AuSiP2 [P-4m2, no. 115] by revTPSS → near-Fermi-level density of states (DOS, window half-width ≈ 0.2 eV) 0.387 states/eV per atom, ⟨vF⟩ 4.317 10⁵ m/s
CaAu2Si [R-3m, no. 166], on the lattice of CaCu2Si by r2SCAN meta-GGA → computed band-gap energy 0.0 eV
PbZn3Se3Te [P3m1, no. 156] by PET-OMat-S (machine-learned potential) → cell volume per atom 28 Å³ per atom
ordered La2TiMg0.5Zn0.5N [I4/mmm, no. 139] by HSE06 hybrid DFT → computed band-gap energy 0.0 eV